Crystal, Theory, LTC in the direction of easiest heat flow at 600 K from the phonon Boltzmann equation at the r2SCAN level [W/m·K]
brownmillerite-type Al2Ca2O5, r²SCAN, 3.53